Simulation summary

Ca7Hg5O6Br12 in No. 11 by r2SCAN+rVV10 -> energy of formation -1.8 eV/atom
Li2PdPt in No. 166 by r²SCAN -> energy of formation -0.5 eV/atom
YBr4O2(ClO2) in No. 2 by r2SCAN+rVV10 -> energy of formation -0.8 eV/atom
CaH4As2O8 in P-1 by r²SCAN -> energy of formation -1.6 eV/atom
Li2CrO3 in No. 70 by r2SCAN+U -> energy of formation -2.2 eV/atom
Y2O2(O2) in No. 14 by r2SCAN+rVV10 -> energy of formation -3.3 eV/atom
In5Sb in No. 12 by r2SCAN+rVV10 -> energy of formation 0.0 eV/atom
cesium hexafluoronickelate(IV) in No. 225 by r2SCAN+rVV10 -> energy of formation -2.5 eV/atom